| Crystal | System | Theory | Remark | Proportion of the ionic dielectric response along a arising from the soft phonon |
|---|---|---|---|---|
| perovskite-phase SrTiO$_{3}$ with Zn occupying 1 of the Ti sites and La occupying 2 of the Sr sites in 8 formula units | lowest-energy config. found, stress = 0, SG P1, pseudocubic a ≤ b ≤ c | r²SCAN+rVV10 | this method missed its lab check; the cell is polar, so this may be a frozen ferroelectric's response; omits the quantum motion that keeps real SrTiO3 non-polar | 0.10 |